Simulation summary

Crystal	Symmetry	System	Functional	Remark	Highest zone-center phonon frequency [cm-1]
tetragonal Nb2Mn intermetallic	No. 140	-	MACE-MPA-0 (machine-learned potential)	without LO-TO splitting	249
orthorhombic magnesium tin zinc telluride (Mg2SnZn2Te5)	No. 44	cell parameters taken from Cd2SnZn2Te5	DFT (r2SCAN)	without LO-TO splitting	269
K2BiIO6	Fm-3m	-	DFT (PBEsol)	without LO-TO splitting	681
HfPd3	Pm-3m	-	DFT (r2SCAN)	without LO-TO splitting	201
orthorhombic ThOF2 (thorium oxyfluoride)	No. 59	-	DFT (r2SCAN)	without LO-TO splitting	551
tetragonal Ta5Mo2 intermetallic	No. 139	-	PET-OMAD-S (machine-learned potential)	without LO-TO splitting	218
rhombohedral Bi3AsSe6	No. 160	+2% biaxial strain parallel to (0001)	rVV10	without LO-TO splitting	182
NaCl-type chromium monocarbide	-	+1.6% biaxial strain in (110), no Poisson relaxation	SOGGA	without LO-TO splitting	493
monoclinic Ba4Zn2SbAsBi2	No. 8	cell parameters taken from Sr4Zn2SbAsBi2	DFT (r2SCAN)	without LO-TO splitting	218
tetragonal strontium scandium oxide (Sr3Sc2O6)	No. 139	-	DFT (PBEsol)	without LO-TO splitting	674
monoclinic Si4GeSn3	No. 8	uniaxial strain ∥ [100]: -2%	SevenNet-l3i5 (machine-learned potential)	without LO-TO splitting	421
trigonal Hf2ZrSSe5	No. 156	at p = 0.5 GPa	rVV10	without LO-TO splitting	302
marcasite-type nickel diselenide	-	-	DFT (LDA)	without LO-TO splitting	230
orthorhombic BaCa2Zn2 intermetallic	No. 65	-	PET-OMat-S (machine-learned potential)	without LO-TO splitting	160
monoclinic indium gallium iodide (InGaI6)	No. 5	-	PET-MAD-S 1.6+D3(BJ) (machine-learned potential)	without LO-TO splitting	181
Mo2CuAl9	P312	-	PET-MAD-S 1.6 (machine-learned potential)	without LO-TO splitting	392
BiSbGeO5	Cm	+0.8% uniaxial strain along [001]	DFT (PBEsol)	without LO-TO splitting	840
rhombohedral VB2 (vanadium diboride)	No. 166	uniaxial strain ∥ [0001]: -0.8%	SevenNet-0 (machine-learned potential)	without LO-TO splitting	983
rhombohedral cadmium mercury sulfide (CdHg6S7)	No. 160	-	DFT (r2SCAN)	without LO-TO splitting	287
tetragonal calcium platinum nitride (CaPtN)	No. 123	-	DFT (PBEsol)	without LO-TO splitting	856
Ca3SeC3	P-6m2	-0.75% uniaxial strain along [0001]	SG4	without LO-TO splitting	1730
hexagonal francium scandium oxide (FrScO2)	No. 194	-	DFT (r2SCAN)	without LO-TO splitting	551
rhombohedral lithium scandium niobium oxide (LiSc2NbO6)	No. 146	+1.5% biaxial strain parallel to (0001)	hybrid DFT (HSE06)	without LO-TO splitting	740
YZrBi	I4/mmm	on the lattice of ScZrBi	DFT (PBEsol)	without LO-TO splitting	222
rhombohedral GeSc2Te4	No. 160	-	rVV10	without LO-TO splitting	234
L12 titanium trialuminide	-	-	DFT (LDA)	without LO-TO splitting	358
trigonal CdPb2S2Se	No. 164	-	DFT (PBEsol)	without LO-TO splitting	238
cubic TiPH	No. 216	-	BLYP	without LO-TO splitting	380
tetragonal Mg2NiCu intermetallic	No. 123	-	DFT (PBEsol)	without LO-TO splitting	302
rhombohedral Zn4CdSe4Te	No. 160	at p = 1.5 GPa	CHGNet 0.3.0 (machine-learned potential)	without LO-TO splitting	194
trigonal TiWSi3C5	No. 156	uniaxial strain ∥ [11-20]: -0.8%	DFT (r2SCAN)	without LO-TO splitting	832
tetragonal Mg4K2Cs2SbAs3	No. 107	+1.5% biaxial strain in (001), no Poisson relaxation	DFT (r2SCAN)	without LO-TO splitting	304